Computed values

Calculations on LaAg2GaSn (space group P4/nmm) with r2SCAN yield a Sn 5p orbital occupancy per atom of 3.1 and a barycentre of the filled part of the Sn 5p band referenced to the Fermi energy of -2.39 eV. With r²SCAN + SOC, we obtain for Cs₄OCl₂ (space group C2/m, #12) a valence-band spin splitting of 0.00 meV, a valence-band spin-splitting strength α_v of 0.00 eV Å, a conduction band spin-splitting energy of 0.00 meV and a k-linear conduction-band spin-splitting coefficient of 0.00 eV Å. With r2SCAN, we obtain for Gd2GeO5 (space group C2/c) a m_h at 2° to [001] of 1.6 m_0 and a hole effective mass along b of 16 m_0. With r²SCAN+rVV10, we obtain for C₅H₈N₂O₂ (space group Pnma, #62) an energy offset between the first and second valence bands of 0.00 eV.